{"formula": "Li₄TcO₅", "sg": "I4/m", "xc": "r2SCAN", "volume [Å³ per atom]": 8.5}
{"formula": "La₄O₄Se₃", "sg": "Amm2", "xc": "r2SCAN, of the electrons alone, at long wavelengths", "refractive index": 2.672, "birefringence": 1.094}
{"formula": "KSnAs", "sg": "P6₃mc", "case": "temperature: 600, doping: 20", "xc": "r2SCAN", "conductivity mass with 10²⁰ electrons per cm³ at 600 K [mₑ]": 0.29, "complexity factor with 10²⁰ electrons per cm³ at 600 K": 6.0, "peak power factor with electrons at 600 K for 10 fs along the best axis [μW/(cm K²)]": 64.6, "conductivity mass with 10²⁰ holes per cm³ at 600 K [mₑ]": 0.51, "complexity factor with 10²⁰ holes per cm³ at 600 K": 1.7, "peak power factor with holes at 600 K for 10 fs along the best axis [μW/(cm K²)]": 30.9}
{"formula": "TlLuSe₂", "sg": "R3̄m", "xc": "r2SCAN+rVV10", "density [g/cm³]": 8.14, "energy above competing phases [meV/atom]": -72, "cohesive energy [eV/atom]": 4.63}
{"formula": "Cs₃Li₂SnAs₃", "sg": "P6̄2m", "xc": "at 0 K, r2SCAN+rVV10", "largest clamped Pockels coefficient r [pm/V]": 4.49, "largest clamped n³r [pm/V]": 81.2, "clamped n³r over the permittivity along the field in the best direction [pm/V]": 7.97}
{"formula": "ordered BiIn₀.₅Al₀.₅Se₃", "sg": "Pm", "xc": "HSE06 with spin-orbit coupling", "spin splitting at the conduction edge in HSE06 [meV]": 6, "band gap with spin-orbit coupling in HSE06 [eV]": 0.62, "share of the valence edge's spins on one axis in HSE06 [%]": 72, "spin splitting at the valence edge in HSE06 [meV]": 18, "Rashba coefficient of the valence edge in HSE06 [eV Å]": 0.38, "excess of the least direct gap over the band gap with spin-orbit coupling in HSE06 [eV]": 0.11}
{"formula": "La₂RuN₄", "sg": "I4/mmm", "xc": "r2SCAN", "magnetic moment [μB per atom]": 0.00}
{"formula": "CaTl₅PbH", "sg": "P4/nmm", "xc": "r2SCAN+rVV10", "density [g/cm³]": 10.17, "energy above competing phases [meV/atom]": 36, "cohesive energy [eV/atom]": 2.62, "states at Fermi level [per eV per atom]": 0.38}
{"formula": "tungsten(V) oxytrichloride", "sg": "Immm", "xc": "HSE06", "computed least direct gap [eV]": 1.21}
{"formula": "Ni₂Zn₂Al", "sg": "I4/mmm", "xc": "BEEF-vdW", "magnetic moment [μB per atom]": 0.00}
{"formula": "Li2HgS2", "sg": "P-4m2", "xc": "r2SCAN+rVV10", "formation energy [eV per atom]": -0.92}
{"formula": "Ba₂ZnGeSi₂", "sg": "Imm2", "xc": "r2SCAN+rVV10", "density [g/cm³]": 5.00, "energy above competing phases [meV/atom]": 13, "cohesive energy [eV/atom]": 3.85, "states at Fermi level [per eV per atom]": 0.30}